At the AM05 level, CuPdN<sub>2</sub> [I-42d] shows a density of states N(E) averaged over approximately E<sub>F</sub> ± 0.2 eV of 0.683 states/eV per atom.